First-principles data

TASK predicts that Cu2Al3 (P-3m1) (remark: not checked against measurements) has a ballistic conductance per area (across the (0001) plane) of 0.522 ×10¹⁵ S/m², a ballistic conductance per area (across the (10-10) plane) of 0.549 ×10¹⁵ S/m², a ballistic conductance per area (across the (11-20) plane) of 0.538 ×10¹⁵ S/m², a ballistic conductance per area (across the (10-11) plane) of 0.540 ×10¹⁵ S/m² and a ballistic conductance per area (mean over all planes) of 0.521 ×10¹⁵ S/m².

r²SCAN+SOC gives θ-CuGa2 (P4/mmm) (remark: not checked against measurements) a ballistic conductance per area (across the (001) plane) of 0.611 ×10¹⁵ S/m², a ballistic conductance per area (across the (100) plane) of 0.779 ×10¹⁵ S/m², a ballistic conductance per area (across the (110) plane) of 0.811 ×10¹⁵ S/m², a ballistic conductance per area (across the (101) plane) of 0.753 ×10¹⁵ S/m², a ballistic conductance per area (across the (111) plane) of 0.803 ×10¹⁵ S/m² and a ballistic conductance per area (mean over all planes) of 0.748 ×10¹⁵ S/m².

LAK gives NiPt$_{2}$Ge (Fmmm, No. 69) (r2SCAN-relaxed structure, a < b < c) a ballistic conductance per area (across the (111) plane) of 0.177 ×10¹⁵ S/m².

r²SCAN+SOC predicts that Sn$_{2}$PdCa (Cmcm, No. 63) (r²SCAN geometry, a < c < b setting) has a ballistic conductance per area (across the (111) plane) of 0.408 ×10¹⁵ S/m².